Calculated properties

[r2SCAN] Sr₂BiAuO₆ [#12] (remark: without LO-TO splitting): top zone-centre optical mode = 679 cm⁻¹
[r2SCAN+rVV10] CsGdTe₄ [#125] (remark: without LO-TO splitting): top zone-centre optical mode = 179 cm⁻¹